crystal; system; method; remark; result
Ta(NMe2)5 adsorbed on hydroxylated monoclinic HfO2(-111), with 2.3 terminal OH and 2.3 bridging OH per nm²; molecularly adsorbed at 0.76 per nm²; HSE06-D3//r2SCAN+rVV10; "not checked against measurements; at best metastable, as a reacted form is lower in r2SCAN+rVV10"; electronic adsorption energy ΔE_ads, exothermic negative -1.71 eV
otherwise H-covered Ge(001)-2×1; "reaction SiCl2(g) → SiCl2* (addition to dangling bonds; the Si atom bridges the two sites) at the two atoms of one dimer (bare Ge and bare Ge), 2.56 nm² cell"; HSE06-D3(BJ)//r2SCAN+rVV10 with a ωB97M-V cluster correction; "not checked against measurements; one of the step's bonds has already formed"; precursor-state adsorption energy before reaction (negative = bound) -1.25 eV